Computed values

| compound | symmetry | system | functional | remark | result |
|---|---|---|---|---|---|
| Ba3Sr3P3ICl2 | No. 8 | -3.6% (001) biaxial strain | HSE06 | - | longest Cl–X distance (X = first-shell neighbor) 3.520 Å; strain perpendicular to the (001) plane 2.957 % |
| Sr4As2ClBr | No. 10 | -1% (100) biaxial strain | r2SCAN | - | longest Cl–X distance (X = first-shell neighbor) 3.306 Å; strain perpendicular to the (100) plane 0.853 % |
| HHgCl3 | No. 2 | at p = 1.5 GPa | HSE06+D3 | - | longest Cl–X distance (X = first-shell neighbor) 2.348 Å; relative volume variation -13.78 % |
| CsRbHOCl | No. 1 | +0.75% (001) biaxial strain | r2SCAN | - | longest Cl–X distance (X = first-shell neighbor) 2.916 Å; strain perpendicular to the (001) plane -0.415 % |
| Cl (chlorine) | No. 14 | - | r2SCAN+D3(BJ) | - | longest Cl–X distance (X = first-shell neighbor) 2.014 Å |
| Rb2HfCl2I4 | No. 12 | uniaxially strained by -1% along [100] | HSE06 | - | longest Cl–X distance (X = first-shell neighbor) 2.426 Å |
| CsVOBrCl3 | No. 1 | -1% (100) biaxial strain | r2SCAN | - | longest Cl–X distance (X = first-shell neighbor) 2.290 Å; strain perpendicular to the (100) plane 1.120 % |
| InAlCl6 (indium aluminum chloride) | No. 5 | +1% (001) biaxial strain | HSE06+D3 | - | longest Cl–X distance (X = first-shell neighbor) 2.532 Å; strain perpendicular to the (001) plane -0.312 % |
| Tl2ZrCl4IBr | No. 8 | +4.5% (001) biaxial strain | r2SCAN | - | longest Cl–X distance (X = first-shell neighbor) 2.472 Å; strain perpendicular to the (001) plane -4.116 % |
| SiBr2Cl | No. 12 | at p = 1.5 GPa | HSE06+D3 | - | longest Cl–X distance (X = first-shell neighbor) 2.027 Å; relative volume variation -15.46 % |
| Cl3F | No. 36 | at p = 2 GPa | HSE06+D3 | - | longest Cl–X distance (X = first-shell neighbor) 1.967 Å; relative volume variation -21.23 % |
| TaGaSeCl4 | No. 5 | uniaxially strained by -3% along [100] | r2SCAN+rVV10 | - | longest Cl–X distance (X = first-shell neighbor) 2.356 Å; mean transverse strain ε_trans 1.132 % |
| Cs2HgClBr3 | No. 71 | - | r2SCAN | - | longest Cl–X distance (X = first-shell neighbor) 2.761 Å |
| Tl2PdCl3Br | No. 38 | uniaxially strained by +0.8% along [001] | r2SCAN | - | longest Cl–X distance (X = first-shell neighbor) 2.333 Å; mean transverse strain ε_trans -0.230 % |
| Rb4HClBr2 | P2/m | -3% uniaxial strain along [001] | HSE06 | - | longest Cl–X distance (X = first-shell neighbor) 3.306 Å; mean transverse strain ε_trans 0.931 % |
| SOCl2 (thionyl chloride) | No. 11 | at p = 2 GPa | r2SCAN+D3(BJ) | - | longest Cl–X distance (X = first-shell neighbor) 2.106 Å; relative volume variation -13.94 % |
| AsFCl2 | No. 8 | at p = 1.5 GPa | rVV10 | - | longest Cl–X distance (X = first-shell neighbor) 2.259 Å; relative volume variation -9.115 % |
| K4IBrCl2F4 | No. 38 | -3% (001) biaxial strain | r2SCAN | doubtful: two programs disagree under PBEsol | longest Cl–X distance (X = first-shell neighbor) 2.739 Å |